rhombohedral BiAu2Ag3 (R32)
functional: DFT-LDA
density of states within about 0.4 eV of the Fermi energy: 0.281 states/eV per atom
energy relative to the composition-weighted average of Au5Bi and Ag5Bi in their R32 forms: -27.19 meV atom⁻¹